rhombohedral Sb (0001) surface, 14.7 Å film | DFT-PBEsol | mean NN distance: 2.914 Å | distance between the top and bottom atomic planes of the slab: 12.63 Å | minimum interatomic distance: 2.913 Å
trigonal Co$_2$Al (11$\bar{2}$0) surface (P$\bar{3}$m1, no. 164), 7.9 Å film | DFT-PBEsol | mean NN distance: 2.374 Å | distance between the top and bottom atomic planes of the slab: 6.213 Å | minimum interatomic distance: 2.335 Å
h-TiAl$_2$ (010) surface, 12.2 Å film | DFT-PBE | mean NN distance: 2.729 Å | distance between the top and bottom atomic planes of the slab: 10.33 Å | minimum interatomic distance: 2.683 Å
hexagonal CoAg (11$\bar{2}$0) surface (P$\bar{6}$m2, no. 187), 4.1 Å film | DFT-PBE | mean NN distance: 2.475 Å | distance between the top and bottom atomic planes of the slab: 2.960 Å | minimum interatomic distance: 2.107 Å
Rb2BrI (P4/mmm), (110) surface, 14.2 Å film | DFT-PBEsol | mean NN distance: 3.467 Å | distance between the top and bottom atomic planes of the slab: 11.01 Å | minimum interatomic distance: 3.366 Å
monoclinic ordered NaCl$_{0.6}$Br$_{0.4}$ (001) surface (C2/m, no. 12), 12.8 Å film | DFT-PBEsol | mean NN distance: 2.764 Å | distance between the top and bottom atomic planes of the slab: 11.81 Å | minimum interatomic distance: 2.661 Å
LaRu2P2 (I4/mmm), (101) surface, 11.3 Å film | DFT-PBEsol | mean NN distance: 2.449 Å | distance between the top and bottom atomic planes of the slab: 10.20 Å | minimum interatomic distance: 2.230 Å
monoclinic MnNiCl$_2$Br$_2$ (C2/m, no. 12), ultrathin sheet, 2 layers | rVV10 | mean NN distance: 2.518 Å | height difference Δz between the highest and lowest atoms: 9.233 Å | average spacing between neighboring layers: 6.076 Å
trigonal InGaNAs (11$\bar{2}$0) surface (P3m1, no. 156), 3.8 Å film | DFT-PBEsol | mean NN distance: 2.030 Å | distance between the top and bottom atomic planes of the slab: 2.957 Å | minimum interatomic distance: 1.831 Å
Fe4CoNi2 (R-3m), (0001) surface, 11.5 Å film | DFT-PBE | mean NN distance: 2.370 Å | distance between the top and bottom atomic planes of the slab: 10.30 Å | minimum interatomic distance: 2.313 Å
orthorhombic ordered WGe$_{0.5}$Si$_{1.5}$ (010) surface (Amm2, no. 38), 4.6 Å film | DFT-PBE | mean NN distance: 2.571 Å | distance between the top and bottom atomic planes of the slab: 3.215 Å | minimum interatomic distance: 2.535 Å
orthorhombic SrZrO$_3$ (001) surface (Pnma, no. 62), 8.6 Å film | DFT-r2SCAN | mean NN distance: 2.123 Å | distance between the top and bottom atomic planes of the slab: 7.642 Å | minimum interatomic distance: 1.925 Å